compound; case; method; remark; segregation energy relative to the slab center (negative = favorable) [eV per Ti]
T-phase (P42/nmc) HfO2 (101) film with 6 layers of metal ions and vacuum on both sides; indexed on a 3.6 × 3.6 × 5.2 Å cell, bare, doped with 1 Ti for Hf per 45 Å² cell, dopants in the outermost cation layer; one-shot HSE06 on r2SCAN+rVV10 orbitals and geometries; "the same calculation in r2SCAN+rVV10 missed its lab check; includes the doped film's leaving its phase"; -1.277
T-phase (P42/nmc) Hf0.5Zr0.5O2 (101) film with 6 layers of metal ions and vacuum on both sides; indexed on a 3.6 × 3.6 × 5.2 Å cell, Hf and Zr in alternate planes, bare, doped with 1 Ti for Hf per 45 Å² cell, dopants in the second cation layer; r2SCAN+rVV10; this method missed its lab check; -0.062